First-principles data

Task: estimate the r²SCAN result for Ga diffusion along the Σ5 (310)[001] symmetric tilt grain boundary in fcc Au (remark: this method missed its lab check).
Answer: energy penalty for substitutional occupancy by Ga relative to its most stable state there 0.00 eV, energy of the Ga–vacancy complex on Au sites above the most stable Ga configuration there 0.30 eV and energy difference between the Ga interstitial or interstitialcy and the most stable state of Ga there 0.23 eV